First-principles data

- hydroxylated α-cristobalite SiO2(101) (single silanols, 4.9 OH/nm²), band of the Si-O stretch of O bonded to Hf and Si (mixed with the Hf-O stretch of O bonded to Hf and Si; one mode per cell) at the reacting site before the step O-HfBr3* + H2S → O-HfBr2(SH)* + HBr (earlier: HfBr4 binds at O-H and loses Br as HBr), cell area 1.6 nm²: PBEsol (remark: not checked against measurements; rough, from few k-points) IR band intensity per simulation cell (sum over both field directions parallel to the surface) 250 km/mol